crystal & space group & case & functional & remark & result \\
\hline
CuAgCdSnSSe3 & P1 & - & hybrid DFT (HSE06) & - & volume per atom 25.6 Å³ per atom \\
Hf4ZnSnN2 & P-6m2 & - & HSEsol & - & computed bandgap 0.00 eV \\
DyY2Si6 & R-3m & - & DFT (PBEsol) & - & enthalpy of formation -0.64 eV atom⁻¹ \\
IrPt & P4/nmm & at the lattice parameters of FePt & hybrid DFT (HSE06) & doubtful: it relaxed to a cell whose proportions differ from the given one's by over 8% & lowest zone-centre optic mode frequency (negative when imaginary) 113.1 1/cm \\
In2Al2AsBi3 & P3m1 & - & DFT (r2SCAN) & without LO-TO splitting & highest phonon wavenumber at q = 0 (without LO–TO splitting) 336 1/cm \\
Na2YBiTe4 & P2/m & - & v2-sregTM & - & computed bandgap 1.60 eV \\
Ti2NbN3 & Immm & - & r²SCAN+D3(BJ)-ATM & - & volume per atom 9.8 Å³ per atom \\
Cs2O8IBr & I-4m2 & (001)-plane biaxial strain: +1% & DFT (PBEsol) & - & E_strained − E_unstrained 0.349 meV per atom; half-trace of the in-plane stress tensor (compression negative) 0.257 GPa \\
InAlPAs & P-4m2 & at the lattice parameters of InAlPSb & M06-SX & - & computed direct band gap 1.188 eV \\
LiIrTe2 & P-3m1 & shear strain of +2.25% between the [11-20] and [1-100] directions & DFT (r2SCAN) & without LO-TO splitting & highest phonon wavenumber at q = 0 (without LO–TO splitting) 251 1/cm \\
GaIn3As4 & P-3m1 & - & DFT (PBEsol) & - & volume per atom 21.8 Å³ per atom \\
Rb3WO3F3 & R3 & - & DFT (PBEsol) & - & polycrystalline shear modulus in the Voigt-Reuss-Hill approximation 12.77 GPa; E_VRH 33.88 GPa; c11 55.30 GPa; c12 30.21 GPa; c13 24.80 GPa \\